RPBE + transition-state theory with a kT/h prefactor run on Ge_2O≡Ge dangling bond near the Ge(001)/GeO2 interface, 0.9 Å into the Ge from interface 1, total charge 0, reaction: Ge• + H2 → Ge-H + H (remark: one path at one site in one model; the released atom ends up bonded, not free; not checked against measurements) finished: log10(kf/s⁻¹) with zero-point energy correction at 125 °C = -3.6, log10(kf/s⁻¹) with zero-point energy correction at 400 °C = 3.4
r2SCAN + transition-state theory with a kT/h prefactor run on a Si dangling bond (backed by three O) near the interface of SiO2 on Si(001) (model 2), 2.6 Å into the amorphous SiO2 from interface 1, total charge +1, reaction: Si-H + H on an anion → bare Si + H2 (remark: one path at one site in one model; the reactants have a lower arrangement; the same calculation in HSE06 missed its lab check) finished: log10(kf/s⁻¹) with zero-point energy correction at 125 °C = 2.9, log10(kf/s⁻¹) with zero-point energy correction at 400 °C = 7.2
RPBE + transition-state theory with a kT/h prefactor run on normal In-O bond near the interface of a-Al2O3 on a-InGaZn4O7, 2.0 Å into the amorphous InGaZn4O7 from interface 2, total charge 0, reaction: In-O + H2 → In-H + H-O (remark: one path at one site in one model; not checked against measurements) finished: log10(kf/s⁻¹) with zero-point energy correction at 125 °C = 1.0, log10(kf/s⁻¹) with zero-point energy correction at 400 °C = 6.1, log10(k_reverse [s⁻¹]) at 125 °C, incl. ZPE = 9.3, log10(k_reverse [s⁻¹]) at 400 °C, incl. ZPE = 11.0
HISS + transition-state theory with a kT/h prefactor run on Si dangling bond with mixed back-bonding (two C, one N) near nitrided-SiO2-covered 4H-SiC(11-20), 0.6 Å into the 4H-SiC from interface 1, total charge 0, reaction: Si-H + HF → Si-F + H2 (remark: one path at one site in one model; an end point may not be fully relaxed; not checked against measurements) finished: log10(kf/s⁻¹) with zero-point energy correction at 125 °C = -3.1, log10(kf/s⁻¹) with zero-point energy correction at 400 °C = 3.6
HSE06 + transition-state theory with a kT/h prefactor run on an O vacancy near the interface of amorphous HfO2 on amorphous InGaZnO4, 1.5 Å into the amorphous HfO2 from interface 2, total charge 0, reaction: the O vacancy + H2 → 2 H on its cations (remark: one path at one site in one model; the reactants have a lower arrangement; not checked against measurements) finished: log10(kf/s⁻¹) with zero-point energy correction at 125 °C = 7.7, log10(kf/s⁻¹) with zero-point energy correction at 400 °C = 10.0
HISS + transition-state theory with a kT/h prefactor run on an O vacancy near the interface of amorphous HfO2 on amorphous In3GaZn2O8, 1.4 Å into the amorphous HfO2 from interface 2, total charge +1, reaction: H in the O vacancy → the vacancy + H on a nearby anion (remark: one path at one site in one model; not checked against measurements) finished: log10(kf/s⁻¹) with zero-point energy correction at 125 °C = -4.3, log10(kf/s⁻¹) with zero-point energy correction at 400 °C = 3.0, log10(k_reverse [s⁻¹]) at 125 °C, incl. ZPE = 2.1, log10(k_reverse [s⁻¹]) at 400 °C, incl. ZPE = 6.8
HSE06 + transition-state theory with a kT/h prefactor run on regular O atom near the interface of amorphous SiO2 on β-Ga2O3(-201), 0.4 Å into the amorphous SiO2 from interface 2, total charge +1, reaction: O-H → H on another O, sought towards the channel's middle (remark: one path at one site in one model; not checked against measurements) finished: log10(kf/s⁻¹) with zero-point energy correction at 125 °C = 6.3, log10(kf/s⁻¹) with zero-point energy correction at 400 °C = 9.2
HISS + transition-state theory with a kT/h prefactor run on O vacancy close to the o-Hf0.5Zr0.5O2(100)/a-Al2O3 heterointerface, 0.0 Å into the amorphous Al2O3 from interface 1, total charge 0, reaction: among the atoms of the O vacancy + H2, a step that breaks Al-H and Al-H and forms Zr-H and Hf-H (remark: one path at one site in one model; a more direct path may be much lower; a higher saddle may be missing; more than one step, with one saddle converged; not checked against measurements) finished: log10(kf/s⁻¹) with zero-point energy correction at 125 °C = -0.6, log10(kf/s⁻¹) with zero-point energy correction at 400 °C = 5.1
r2SCAN + transition-state theory with a kT/h prefactor run on As dangling bond with one As, one Ga and one In back-bond near the Al2O3/As-terminated In0.5Ga0.5As(001) interface, 1.3 Å into the In0.5Ga0.5As from interface 1, the upper As-terminated (001) face of In0.5Ga0.5As against Al2O3, total charge 0, reaction: As-H + H′2 → As-H′ + HH′ (remark: one path at one site in one model; not checked against measurements) finished: log10(kf/s⁻¹) with zero-point energy correction at 125 °C = -12.9, log10(kf/s⁻¹) with zero-point energy correction at 400 °C = -2.1, log10(k_reverse [s⁻¹]) at 125 °C, incl. ZPE = -7.5, log10(k_reverse [s⁻¹]) at 400 °C, incl. ZPE = 1.0
HISS + transition-state theory with a kT/h prefactor run on a Si dangling bond (backed by two Si and one Ge) near the interface of HfO2/SiO2 on Si0.75Ge0.25(001) strained to Si, 0.4 Å into the Si0.75Ge0.25 from interface 1, the upper (001) face of Si0.75Ge0.25 against SiO2, total charge 0, reaction: Si-H → H in one of that atom's back bonds (remark: one path at one site in one model; the same calculation in HSE06 missed its lab check) finished: log10(kf/s⁻¹) with zero-point energy correction at 125 °C = -10.0, log10(kf/s⁻¹) with zero-point energy correction at 400 °C = -0.4, log10(k_reverse [s⁻¹]) at 125 °C, incl. ZPE = 8.9, log10(k_reverse [s⁻¹]) at 400 °C, incl. ZPE = 10.8
HISS + transition-state theory with a kT/h prefactor run on Si4O5N2/Si(001), Si dangling bond (backed by three Si, a centre of the Pb family) near the interface, 0.9 Å into the Si from interface 1, total charge 0, reaction: Si-H → bare Si + H in a nearby bond (remark: one path at one site in one model; the same calculation in HSE06 missed its lab check) finished: log10(kf/s⁻¹) with zero-point energy correction at 125 °C = -21.1, log10(kf/s⁻¹) with zero-point energy correction at 400 °C = -7.0, log10(k_reverse [s⁻¹]) at 125 °C, incl. ZPE = 5.8, log10(k_reverse [s⁻¹]) at 400 °C, incl. ZPE = 9.0
HISS + transition-state theory with a kT/h prefactor run on missing O atom near the interface of amorphous Al2O3 with amorphous InGa3Zn2O8, 1.1 Å into the amorphous InGa3Zn2O8 from interface 1, total charge +2, reaction: H in the O vacancy + H on a nearby anion → the vacancy + H2 (remark: one path at one site in one model; the reactants have a lower arrangement; not checked against measurements) finished: log10(kf/s⁻¹) with zero-point energy correction at 125 °C = -1.5, log10(kf/s⁻¹) with zero-point energy correction at 400 °C = 4.6
r2SCAN+rVV10 + transition-state theory with a kT/h prefactor run on a regular Al-O bond near the interface of amorphous Al2O3 on amorphous SiO2, 0.6 Å into the amorphous Al2O3 from interface 1, total charge 0, reaction: Al-O + H2O → Al-OH + H-O (remark: one path at one site in one model; the bonds that change differ from those named; an end point may not be fully relaxed; more than one step, with one saddle converged; not checked against measurements) finished: log10(kf/s⁻¹) with zero-point energy correction at 125 °C = -1.1, log10(kf/s⁻¹) with zero-point energy correction at 400 °C = 4.8
HSE06 + transition-state theory with a kT/h prefactor run on Ge_2O≡Ge dangling bond near the Ge(001)/SiO2 interface, 0.6 Å into the Ge from interface 1, total charge 0, reaction: Ge• + H2 → Ge-H + H (remark: one path at one site in one model; the released atom ends up bonded, not free; not checked against measurements) finished: log10(kf/s⁻¹) with zero-point energy correction at 125 °C = 3.2, log10(kf/s⁻¹) with zero-point energy correction at 400 °C = 7.4
r2SCAN + transition-state theory with a kT/h prefactor run on N vacancy near the Si3N4/polar-GaN interfaces, 5.1 Å into the amorphous Si3N4 from interface 1, the Ga face, (0001), of GaN against Si3N4, total charge +1, reaction: among the atoms of the N vacancy + H2, a step that breaks Si-N, Si-N and H-H and forms H-Si, N-Si, Si-H, Si-H and Si-N (remark: one path at one site in one model; a more direct path may be much lower; not checked against measurements) finished: log10(kf/s⁻¹) with zero-point energy correction at 125 °C = 6.5, log10(kf/s⁻¹) with zero-point energy correction at 400 °C = 9.3
HISS + transition-state theory with a kT/h prefactor run on N vacancy close to the GaN(1-100)/SiO2 interface, 0.5 Å into the GaN from interface 1, total charge +1, reaction: the N vacancy + H2 → 2 H on its cations (remark: one path at one site in one model; may include a change elsewhere in the stack; the reactants have a lower arrangement; the start differs between HSE06 and r2SCAN; not checked against measurements) finished: log10(kf/s⁻¹) with zero-point energy correction at 125 °C = 8.0, log10(kf/s⁻¹) with zero-point energy correction at 400 °C = 10.2
HSE06 + transition-state theory with a kT/h prefactor run on an O vacancy near the interface of amorphous HfO2 on amorphous InGa3Zn2O8, 1.4 Å into the amorphous InGa3Zn2O8 from interface 1, total charge +2, reaction: H in the O vacancy + H on a nearby anion → the vacancy + H2 (remark: one path at one site in one model; not checked against measurements) finished: log10(kf/s⁻¹) with zero-point energy correction at 125 °C = 4.9, log10(kf/s⁻¹) with zero-point energy correction at 400 °C = 8.4, log10(k_reverse [s⁻¹]) at 125 °C, incl. ZPE = 5.1, log10(k_reverse [s⁻¹]) at 400 °C, incl. ZPE = 8.5
r2SCAN + transition-state theory with a kT/h prefactor run on regular Si-O bond near the interface of Al2O3 on Si(001), 0.0 Å into the Si from interface 1, the upper (001) face of Si against Al2O3, total charge 0, reaction: Si-O + H2 → Si-H + H-O (remark: one path at one site in one model; not checked against measurements) finished: log10(kf/s⁻¹) with zero-point energy correction at 125 °C = -17.7, log10(kf/s⁻¹) with zero-point energy correction at 400 °C = -4.9, log10(k_reverse [s⁻¹]) at 125 °C, incl. ZPE = 7.5, log10(k_reverse [s⁻¹]) at 400 °C, incl. ZPE = 9.9
RPBE + transition-state theory with a kT/h prefactor run on regular Si-O bond near the interface of SiO2 on Si0.75Ge0.25(001) strained to Si, 0.6 Å into the Si0.75Ge0.25 from interface 1, total charge 0, reaction: Si-O + H2 → Si-H + H-O (remark: one path at one site in one model; the reactants have a lower arrangement; not checked against measurements) finished: log10(kf/s⁻¹) with zero-point energy correction at 125 °C = -15.1, log10(kf/s⁻¹) with zero-point energy correction at 400 °C = -3.4
HISS + transition-state theory with a kT/h prefactor run on O vacancy close to the o-Hf0.5Zr0.5O2(100)/a-SiO2 heterointerface, 1.8 Å into the amorphous SiO2 from interface 1, total charge +1, reaction: Si-H-Si → Si-Si + H on a nearby anion (remark: one path at one site in one model; not checked against measurements) finished: log10(kf/s⁻¹) with zero-point energy correction at 125 °C = -10.5, log10(kf/s⁻¹) with zero-point energy correction at 400 °C = -0.7, log10(k_reverse [s⁻¹]) at 125 °C, incl. ZPE = -33.6, log10(k_reverse [s⁻¹]) at 400 °C, incl. ZPE = -14.4
LC-ωPBE + transition-state theory with a kT/h prefactor run on silicon dangling bond with three silicon back bonds near the interface of HfO2 on SiO2/Si(001), 0.6 Å into the Si from interface 4, the lower (001) face of Si against SiO2, total charge 0, reaction: Si• + HF → Si-F + H (remark: one path at one site in one model; the released atom ends up bonded, not free; the reactants have a lower arrangement; not checked against measurements) finished: log10(kf/s⁻¹) with zero-point energy correction at 125 °C = -5.6, log10(kf/s⁻¹) with zero-point energy correction at 400 °C = 2.2
r2SCAN + transition-state theory with a kT/h prefactor run on dangling orbital on arsenic back-bonded to two Ga atoms close to where Al2O3 meets the As-terminated (001) face of GaAs, 0.7 Å into the GaAs from interface 1, the upper As-terminated (001) face of GaAs against Al2O3, total charge 0, reaction: As-H → bare As + H in a nearby bond (remark: one path at one site in one model; the bonds that change differ from those named; not checked against measurements) finished: log10(kf/s⁻¹) with zero-point energy correction at 125 °C = -5.8, log10(kf/s⁻¹) with zero-point energy correction at 400 °C = 2.1, log10(k_reverse [s⁻¹]) at 125 °C, incl. ZPE = 7.7, log10(k_reverse [s⁻¹]) at 400 °C, incl. ZPE = 10.1
r2SCAN+rVV10 + transition-state theory with a kT/h prefactor run on normal Zn-O bond near the interface of a-HfO2 on a-InGaZn4O7, 0.2 Å into the amorphous HfO2 from interface 1, total charge 0, reaction: among the atoms of Zn-O + HF, a step that breaks Zn-O, Zn-O, Hf-O, Hf-F, Hf-O, Hf-O, Hf-F, Hf-O and O-H and forms Ga-O, Hf-O, Hf-O, Hf-O, Hf-F, Hf-F and O-H (remark: one path at one site in one model; a more direct path may be much lower; not checked against measurements) finished: log10(kf/s⁻¹) with zero-point energy correction at 125 °C = -8.0, log10(kf/s⁻¹) with zero-point energy correction at 400 °C = 0.8, log10(k_reverse [s⁻¹]) at 125 °C, incl. ZPE = -2.7, log10(k_reverse [s⁻¹]) at 400 °C, incl. ZPE = 3.9
HSE06 + transition-state theory with a kT/h prefactor run on a regular Si-O bond near the interface of amorphous SiO2 on amorphous InGaZnO4 (model 2), 2.1 Å into the amorphous SiO2 from interface 1, total charge 0, reaction: Si-O + HF → Si-F + H-O (remark: one path at one site in one model; may include a change elsewhere in the stack; not checked against measurements) finished: log10(kf/s⁻¹) with zero-point energy correction at 125 °C = -10.5, log10(kf/s⁻¹) with zero-point energy correction at 400 °C = -0.7, log10(k_reverse [s⁻¹]) at 125 °C, incl. ZPE = 3.7, log10(k_reverse [s⁻¹]) at 400 °C, incl. ZPE = 7.7